First-principles data

crystal & symmetry & case & functional & remark & result \\
\hline
N transport along the Σ7 symmetric tilt grain boundary of fcc Ir (boundary plane (321), tilt axis [-111]) & - & - & RPBE & the same calculation in r2SCAN missed its lab check & segregation energy from its most stable site in bulk Ir (negative if bound) -1.00 eV \\
rutile tin dioxide & P42/mnm & Co_Sn defect, charge -1, spin 2, about D2h symmetry, nucleus: Sn with 6 O at 2.05 to 2.09 Å, 3.68 Å from the atom with the most spin, mean of 4 alike & HSE06 & - & net spin on the atom (in its Voronoi cell) 0.002 electrons; net p spin on the atom (in its PAW sphere) 0.001 electrons; net d spin on the atom (in its PAW sphere) 0.002 electrons; net f spin on the atom (in its PAW sphere) 0.001 electrons \\
corundum (alumina) & - & (Mg_Al + Ge_Al) complex, charge -1, spin 1/2, about C3 symmetry, nucleus: O with 3 Al at 1.82 to 1.94 Å and 1 Ge at 2.04 Å, 2.04 Å from the atom with the most spin, mean of 3 alike & r2SCAN on HSE06 geometries & this charge is never the stable one & quadrupole coupling eQVzz/h of ¹⁷O 2.36 MHz; net spin on the atom (in its Voronoi cell) 0.121 electrons \\
decomposition of Si3H8* to SiH3SiHSiH3* + H* over silicon-terminated tetragonal MoSi2(112) with preadsorbed iodine (5.6 atoms/nm²) & - & 1.24 nm² surface supercell & r2SCAN+rVV10//rev-vdW-DF2 & not checked against measurements; the surface itself rearranges; the layer rearranges into a higher form than its reference, and a lower one may exist; the search may have missed a lower arrangement of the layer & reaction energy (each species adsorbed separately) -0.14 eV \\
aminated monoclinic HfO2(001), with 3.8 bridging NH2 and 3.8 bridging OH per nm² & - & surface Hf atom (bonded to 6 O, and to F of the adsorbate; 1.6 Å below the adsorbate-free surface's top heavy atom) beside reacted F2 (split into F (on N) and F (on Hf)), coverage 0.95 per nm² & HSE06 ΔSCF on r2SCAN+rVV10 geometries & its lab check passed, but had no case like this; the surface is metastable, as it has a lower form; other products may be lower; less sure for a transition metal in a compound & core-level Hf 4f7/2 binding-energy shift (relative to the substrate's own line) 0.23 eV \\
bare InAs(110) surface with no adsorbates & - & band of the rock of CH3 bonded to Si (mixed with the antisymmetric Si-C stretch of CH3 bonded to Si; the 2nd highest in wavenumber of 3 such; 2 modes per cell) at the reacting site after the step SiMe3(NMe2) → SiMe3* + NMe2*, 1.6 nm² supercell & r2SCAN+rVV10 & the product may have lower forms & harmonic wavenumber (intensity-weighted mean) 753 cm-1 \\
2H-phase MoTe2 (P63/mmc) with 2.08% C-for-Te substitution (dopant concentration 5.4×10²⁰ cm⁻³) & - & bulk layered material, ordered neutral dopants, lattice constants fixed at pristine r2SCAN+rVV10 values, SOC neglected & LAK on r2SCAN+rVV10 geometries & not checked against measurements; other states lie between the host-like edges & calculated change in the band gap on doping (between the host-like band edges) 0.091 eV \\
the reaction SiHI3* → SiI3* + H* on Co/Si-terminated CoSi2(110) & - & - & harmonic transition-state theory on RPBE//rev-vdW-DF2 & it probably has a faster way to split; the saddle is mainly another motion than the bond's breaking & log10 of the backward rate constant in s⁻¹ (300 °C, per site at unit coverages) 3.7; log10 of the reaction probability per collision from the gas (300 °C) -6.5 \\
bare m-ZrO2(001) & - & etch step *ZrCl + HCl(g) → *ZrCl-Cl + H (on 1 O), where Cl is shared with Zr (HCl splitting its H-Cl bond; once the site has reacted with 1 HCl), 1.07 nm² supercell & HSE06-D3(BJ)//r2SCAN+rVV10 & not checked against measurements; the surface is metastable, as it has a lower form & adsorption energy before reaction (negative if bound) -0.52 eV; reaction energy (from the separated reactants to the product) -1.19 eV; energy of the same dissociation (from the separated reactants to its lowest product found, which may be bonded otherwise than in the equation) -2.01 eV \\
interstitial N at the Σ5 (310)[001] symmetric tilt grain boundary in bcc Mo & - & boundary decorated with one N atom per 0.31 nm², elongated along its normal at 0 K with the cross-section held fixed, bicrystal cell of 52 sites, smallest width 5.2 Å, interboundary distance 13 Å & GGA-PBEsol & not checked against measurements; the boundary with N gave way in part first, so it may depend much on the loading steps; too small to tell from the scatter between runs & change in the ideal tensile strength from the clean boundary's -6.2 % \\
diffusion of the interstitial H along the coincidence interface of Al-terminated θ-CuAl2(001) with two sheets of graphene & - & lattice-matched at 3:20 surface cells with a 15° twist, mismatch strain of 3.5% and -0.4% taken up by graphene & r2SCAN+rVV10 & the same calculation in r2SCAN missed its lab check; an idealized interface & segregation energy from the same defect in bulk CuAl2 (negative if bound) -0.54 eV \\
rhombohedral (R3m) InGaZnO4 in which 6.25% of the Ga is replaced by Pb ([Pb] = 7.7×10²⁰ cm⁻³) & - & host crystal with unmixed Ga and Zn layers at its undoped r2SCAN lattice constants, regularly spaced neutral dopants, without spin-orbit effects & r²SCAN & not checked against measurements; its carriers are neither clearly free nor bound & calculated mean energy of the majority-spin impurity band in the gap (above the valence band edge) 1.37 eV; calculated bottom of the majority-spin impurity band in the gap (above the valence band edge) 1.08 eV; calculated top of the majority-spin impurity band in the gap (above the valence band edge) 1.44 eV; filling of the majority-spin impurity band in the gap 96 %; share on Pb of the majority-spin impurity band in the gap 31 %; share on Pb's neighbors of the majority-spin impurity band in the gap 46 % \\
MoN & Pnma & Sn migration by the vacancy mechanism, on Mo's site, paired with a vacancy of Mo, axes b < c < a & PBEsol on r2SCAN geometries & the same calculation in r2SCAN missed its lab check; the perfect host can distort, which makes this less sure; a structure wasn't relaxed in its final electronic state & activation energy of diffusion at a fixed vacancy concentration 2.21 eV \\
zirconium silicate & I41/amd & Na_Si defect & G₀W₀@r2SCAN + r2SCAN relaxation energies & the host's gap may be too narrow; the carriers probably lie mostly on the host's atoms; not converged with the cell's size; not checked against measurements & transition level above valence band (+2/+1) 1.11 eV; transition level above valence band (+1/0) 2.21 eV \\
aqueous conversion of [TiO(C2H3NO2)(OH)2]²⁻ (distorted square pyramidal, singlet, ligand bound by 1 O on N and 1 carbonyl O) to [Ti(C2H3NO2)(OH)4]²⁻ (octahedral, singlet, ligand bound by 1 O on N and 1 carbonyl O) & - & balanced by liquid water; ligand, in any protonation state: acetohydroxamate & PBE0-D3(BJ)/SMD//B3LYP-D4 with no outer waters & not checked against measurements & standard Gibbs energy change at 25 °C 15.8 kJ/mol \\
atomic hydrogen incorporated interstitially just below the (0001)-oriented Ti surface & - & 1.9 × 10¹⁴ H atoms/cm², most stable position in the 2.15–4.3 Å depth range & BEEF-vdW on rescaled rev-vdW-DF2 geometries & magnetic, but relaxed without spin & absorption energy (H taken from gaseous ½ H2, negative if exothermic) -0.33 eV \\
hydroxylated hexagonal La2O3(0001), with 10.0 OH per nm² & - & band of the bend of OH bonded to Hf and two La (the 3rd highest in wavenumber of 4 such; one mode per cell) at the reacting site after the step O-HfCl3* + H2O → O-HfCl2(OH)* + HCl (earlier: HfCl4 binds at O-H and loses Cl as HCl), 1.2 nm² cell & r2SCAN+rVV10 & such values missed their lab check in r2SCAN+rVV10; one of several forms of this termination; the product may have lower forms; less sure, as it couples to atoms that were held & harmonic wavenumber 735 cm-1; harmonic wavenumber with D in place of H 537 cm-1 \\
O vacancy near the interface of HfO2/SiO2 on Si(001) (model 2) & - & d = 0.6 Å into a-SiO2 from the second SiO2–HfO2 interface (#3), site coordinated by 1 Hf and 1 Si & HSE06 & one site in one model; one charge is only metastable; this method missed its lab check; includes rebonding & mass-weighted displacement ΔQ between the charge states (+1/0) 8.1 amu^½ Å \\
HZO & Pc & (N_O + Al_Hf) complex, polar orthorhombic phase, Hf and Zr in alternate (001) planes, charge +3, spin 1/2, on the O site with 2 Hf and 1 Zr at a mean 2.11 Å, about C1 symmetry, nucleus: Zr with 7 O at 2.09 to 2.28 Å, 3.19 Å from the atom with the most spin & HSE06 & the isotropic part lacks core polarization & axial ⁹¹Zr hyperfine coupling b (A∥ = a + 2b) -1.57 MHz \\
heavily vanadium-doped silicon (Fd-3m, 3.12% of sites substituted, 1.5×10²¹ cm⁻³) & - & periodically repeated neutral dopants, lattice constants fixed at the undoped r2SCAN values, no SOC & TASK on r2SCAN geometries & not checked against measurements; its carriers are neither clearly free nor bound & shift on doping of the lowest level into which the conduction band edge splits (majority spin) -1.533 eV; spectral weight of the lowest level into which the conduction band edge splits (majority spin) 7 %; shift on doping of the second-lowest level into which the conduction band edge splits (majority spin) 0.103 eV; spectral weight of the second-lowest level into which the conduction band edge splits (majority spin) 51 %; shift on doping of the third-lowest level into which the conduction band edge splits (majority spin) 0.518 eV; spectral weight of the third-lowest level into which the conduction band edge splits (majority spin) 32 % \\
wurtzite beryllium oxide & P63mc & (v_O + F_O) complex, most stable configuration of each charge state & r²SCAN & not checked against measurements & lowest principal value of the elastic dipole (positive if it expands the crystal) (charge 0) -3.1 eV; middle principal value of the elastic dipole (positive if it expands the crystal) (charge 0) 0.1 eV; highest principal value of the elastic dipole (positive if it expands the crystal) (charge 0) 10.2 eV \\
boron arsenide & F-43m & under hydrostatic tension & RPBE & - & hydrostatic tensile stress (at 0.8% mean linear strain) 2.84 GPa; hydrostatic tensile stress (at 2% mean linear strain) 6.53 GPa; hydrostatic tensile stress (at 4% mean linear strain) 11.4 GPa; hydrostatic tensile stress (at 6% mean linear strain) 15.0 GPa; hydrostatic tensile stress (at 8% mean linear strain) 17.5 GPa; hydrostatic tensile stress (at 10% mean linear strain) 19.1 GPa \\
AlGa7As8 & F-43m & Ti_Al defect, atomically ordered alloy & HSE06 & this method missed its lab check on levels & emission width at 300 K (electron capture at charge +1) 0.21 eV \\
hafnium & P63/mmc & Pb on Hf's site at the I2 stacking fault on (0001) & r²SCAN & - & distance from Pb to its nearest atom (on the site nearest the fault plane) 3.173 Å; distance from Pb to its nearest atom (far from the fault) 3.156 Å; relaxation volume (far from the fault) 0.6 Å³ \\
bare Ta(110) & - & ordered monolayer of the phosphonic acid C11H26NO3P (R-PO(OH)2 → RPO3H* + ½ H2, R = 11-aminoundecyl), 3.72 molecules per nm², 2 per cell & r2SCAN+rVV10 on rev-vdW-DF2 geometries & not checked against measurements & reaction energy per molecule (from the uncoated surface and the gas, negative if favourable) -4.28 eV; work function of the uncoated surface 5.00 eV \\
Al3InP4 & P-43m & Mg_Al defect, atomically ordered alloy & r²SCAN & this charge state isn't settled & distance from the Mg atom to its nearest neighbour, P (charge 0) 2.46 Å; displacement of the Mg atom from the lattice site (charge 0) 0.12 Å \\
α-Ga2O3 in space group R-3c with Hf on 1.56% of its Ga sites, N(Hf) = 6.5×10²⁰ cm⁻³ & - & periodically repeated neutral dopants, lattice constants fixed at the undoped r2SCAN values, no SOC & TASK on r2SCAN geometries & not checked against measurements & Fermi level above the conduction band edge (undoped host with as many electrons in jellium) 0.825 eV \\
C_N in the TiN(001)/a-HfO2/TiN(001) stack with 5.2 excess O per nm² & - & interface 1, first electrode layer from the oxide, 1 hafnium and 5 titanium neighbours, N = 8.6×10¹³ cm⁻² & GGA-PBEsol & one site in one model; only its sign was checked against measurements & shift of the electron barrier (positive if the effective work function rises) 0.08 eV \\
free-standing 2H-MoS2 monolayer with As at the Mo site & - & - & rev-vdW-DF2 & such values missed their lab check & transition level above valence band (+1/0) 0.00 eV; transition level below conduction band (+1/0) 1.72 eV; transition level relative to the vacuum level (+1/0) -6.16 eV; transition level above valence band (0/-1) 0.86 eV; transition level below conduction band (0/-1) 0.87 eV; transition level relative to the vacuum level (0/-1) -5.30 eV \\
surface-bound C2H4 on the (100) facet of rhodium & - & 1.16 nm² surface supercell & RPBE//rev-vdW-DF2 & at best metastable in rev-vdW-DF2; a forced packing, past saturation & mean adsorption energy per adsorbate (negative if bound) (7.7 per nm²) 0.62 eV \\
the reaction TiCpCl3* + H* → TiCl3* + CpH* on Si-terminated C54-TiSi2(111) precovered with 13.9 H per nm² & - & 1.36 nm² cell & r2SCAN+rVV10//rev-vdW-DF2 & the same calculation in rev-vdW-DF2 missed its lab check on clean surfaces' barriers; the barrier may be too high, as the path starts above the reactants' lowest state; the surface itself rearranges; the layer rearranges into a higher form than its reference, and a lower one may exist; may include a further rebuilding of the surface; the clean surface's value is doubtful; only an estimate, as no saddle converged; further bonds break past the saddle & energy of the transition state less that on the clean surface, both relative to the gas 2.03 eV \\
Ta solute at the Mo(110)∥BLG coincidence-lattice interface & - & one solute atom in 1.12 nm², cells matched 16:22 at the surfaces, in-plane twist 6.2°, graphene strains -0.1% and -2.6% & r2SCAN+rVV10 & the same calculation in r2SCAN missed its lab check; an idealized interface, with no sites tried inside the graphene & Rice-Wang change in the work of separation per solute atom (negative if embrittling) (solute on the Mo fracture surface) 0.13 eV; change in the work of separation per area (solute on the Mo fracture surface) 0.02 J/m² \\